DFT results

We ran r2SCAN on iron on the cobalt site in tetragonal Ti2Mn2IrCoGe2 (P-4m2, no. 115) (1 in every 4 substituted) and found that its substitution energy is 0.4 eV.

We ran TM on silver on the tantalum site (11-fold site) in orthorhombic Ta5Si3 (Fmmm, no. 69) (1 in every 20 substituted) (remark: doubtful: it includes the strain energy of another functional's geometry) and found that its substitution energy is 2.7 eV.

When niobium on the tin site in stannite Cu2HgSnSe4 (1 in every 4 substituted) is calculated with PBEsol, the substitution energy is 0.0 eV.

When germanium on the silicon site in tetragonal ordered ZnSn0.5Si0.5P2 (I-4, no. 82) (1 in every 5 substituted) is calculated with HSE06 (remark: doubtful: it includes the strain energy of another functional's geometry), the substitution energy is 0.4 eV.